First-principles data

HSE06 on r2SCAN+rVV10 geometries run on (100)-oriented anatase TiO₂/HfO₂ superlattice, 2 and 2 cation planes in turn, stress-free, space group Pmna (remark: not checked against measurements; functionals give different space groups) finished: calculated band-gap energy = 4.36 eV
r2SCAN + one-dimensional multiphonon theory with HSE06 coupling run on zinc-blende ZnSe (F4̄3m), antisite Se on the Zn sublattice, total spin moment of 1 μB in the +1 charge state and 0 μB in the 0 charge state (remark: from an extrapolated curve; other routes probably dominate; such values missed their lab check badly, and real capture can be far faster) finished: electron capture cross-section σ_n at 300 K via direct multiphonon emission, defect charge q = +1 before capture = 6.1e-20 cm²
r2SCAN run on amorphous In-Ga-Zn-O (In:Ga:Zn = 3:2:1), In atom (bonded to 5 O; to 6 O without the defect; 3.71 Å from the defect) at an O vacancy holding one H (charge -1; as H on metal; the missing O was bonded to 2 In and 1 Ga; nearest metals In at 1.9 Å, In at 2.1 Å, Ga at 2.4 Å, Ga at 3.3 Å and Ga at 3.4 Å) (remark: not checked against measurements; a learned potential made the glass; it may ionize in a larger cell; metals trap two of the electrons, and in HSE06 such forms are almost never as stable as charge +1; without the cell's charged background, about 0.2 eV higher per unit of positive charge; with the core hole its sign may differ) finished: In 1s BE shift (initial state only) vs. mean In BE of the defect-free film = -0.17 eV, initial-state In 1s core-level binding energy shift relative to the same atom in the defect-free structure = -0.22 eV
rev-vdW-DF2 run on reaction Si2H6* → SiH3SiH2* + H* on Si-terminated IrSi(011) (axes b < a < c) precovered with 2.5 CH2CHCH2 per nm², surface cell area 1.57 nm² (remark: not checked against measurements; it may split as it lands) finished: surface reaction energy ΔE, each adsorbate in its own cell = -1.98 eV
r2SCAN run on amorphous ternary oxide containing gallium and zinc in a mole ratio of 2 to 1, O atom (neighbours Ga at 1.84 Å (which has 5 O), Ga at 1.86 Å (4 O), Ga at 1.96 Å (3 O); 2.85 Å from the defect) at an O vacancy (charge 0; the missing O was bonded to 3 Ga; nearest metals Ga at 1.5 Å, Ga at 1.9 Å, Ga at 2.2 Å, Ga at 3.1 Å and Zn at 3.4 Å) (remark: not checked against measurements; a learned potential made the glass; includes a lasting rearrangement of the glass; with the core hole its sign may differ) finished: O 1s BE shift (initial state only) vs. mean O BE of the defect-free film = 0.06 eV, initial-state O 1s core-level binding energy shift relative to the same atom in the defect-free structure = -0.62 eV
RPBE//rev-vdW-DF2 run on the reaction Ru(C6H6)(chd)* → Ru(C6H6)* + chd* on Al/Ru-terminated RuAl(110), chd: 1,3-cyclohexadiene (remark: this method puts whole depositions too far uphill) finished: surface reaction energy ΔE, each adsorbate in its own cell = -1.93 eV
HSE06 run on Ga dangling bond (backed by three N) with Ge in place of the Ga near the interface of HfO2 on GaN(0001), Ga-face GaN(0001)/HfO₂, interface no. 1, 0.7 Å on the GaN side (remark: one site in one model; this method missed its lab check) finished: A_iso(73Ge) of the atom with the highest spin population, q = +1 = -431.6 MHz
r2SCAN run on Pt solute atom at the Σ3 (112) symmetric tilt grain boundary about [11̄0] in fcc Cu, one impurity atom per 0.63 nm² (remark: not checked against measurements) finished: ΔE_seg,FS from substitutional bulk Cu, minimum-energy site on either fracture surface, negative if bound = -0.14 eV
RPBE//rev-vdW-DF2 run on elementary step SiH₂I₂* + * → SiH₂I* + I* on Mo(111) (remark: it probably has a faster way to split; the saddle is mainly another motion than the bond's breaking; a reactant or product has no intact minimum; further bonds break past the saddle) finished: energy barrier for the surface reaction from the adsorbed initial state = 0.03 eV, E_TS relative to the gas-phase reactant = -0.17 eV
PBEsol run on W (Im-3m), Os on W's site at the ⟨100⟩ edge dislocation, Burgers vector ⟨100⟩, line along ⟨011⟩, glide plane (011), one defect per 8.9 Å of line (remark: the same calculation in r2SCAN missed its lab check) finished: defect–dislocation binding energy, positive for attraction = 1.49 eV
r2SCAN run on GaN (P63mc) with Ti on 2.78% of the Ga sites (1.2×10²¹ cm⁻³), periodic array of neutral dopants, at the undoped r2SCAN lattice, site symmetry m, no spin-orbit coupling (remark: not checked against measurements; another form is close in energy, and other methods may prefer it; one dopant per cell can't show mixed charge states; dopant states pin the Fermi level, so the carrier count is an estimate) finished: free-electron count per dopant = 0.16
PBEsol on HSE06 geometries run on tetragonal SrTiO₃ (I4/mcm), Mo incorporated on the Ti sublattice, charge 0, spin 1, about C4h symmetry, nucleus: Mo with 6 O at 1.96 to 2.02 Å, part of the defect and with the most spin (remark: transition-metal guests' couplings missed their lab check; some of the distortion may be the host's own; the orbital term is left out, and may be large) finished: a_iso for molybdenum-95 = 40.0 MHz, molybdenum-95 axial hyperfine coupling b (A∥ = a + 2b) = -9.72 MHz
RPBE//r2SCAN+rVV10 run on H/Ge(111) at a coverage of one H on every top-layer Ge atom, etch step (*Ge)2Ge(OH)2 + H2O(g) + NH3(g) → (*Ge)Ge(OH)3 + *GeH + NH3(g) (H2O breaking the Ge-Ge back bond, with NH3 as the proton's relay; once the site has reacted with 1 H2O), 1.25 nm² surface cell (remark: r2SCAN+rVV10 missed its lab check on barriers; a higher saddle may lie on the way; the saddle covers only a later part of the step; the saddle covers only part of the step) finished: activation energy of the reverse reaction starting from the adsorbed products = 1.14 eV
r2SCAN+rVV10 run on bare MgO(100), C atom (bonded to O and Mo; one of 5 alike) of intact adsorbed Mo(CO)6, coverage 0.71 per nm² (remark: a bond of the surface opens) finished: C–O bond length = 1.16 Å, C–Mo bond length = 2.01 Å, z − z(top heavy atom of the adsorbate-free surface) = 2.7 Å
LAK on r2SCAN geometries run on amorphous In-Ga-Zn-O (In:Ga:Zn = 10:1:1), O atom (bonded to 2 In and 1 Ga; to 3 In and 1 Ga without the defect; 3.24 Å from the defect) at an O vacancy (charge 0; the missing O was bonded to 3 In; nearest metals In at 2.1 Å, In at 2.2 Å, In at 2.8 Å, In at 3.6 Å and In at 3.6 Å) (remark: such values missed their lab check; a learned potential made the glass; it may ionize in a larger cell; includes a lasting rearrangement of the glass) finished: C_Q (e²qQ/h) of ¹⁷O = 5.12 MHz
r2SCAN+rVV10 run on bare monoclinic ZrO2(-111), O atom (in C12H10Co2O6; bonded to C; one of 4 alike) of reacted dicobalt hexacarbonyl tert-butylacetylene (rearranged), coverage 0.75 per nm² (remark: other products may be lower) finished: O–C bond length = 1.15 Å, z − z(top heavy atom of the adsorbate-free surface) = 2.1 Å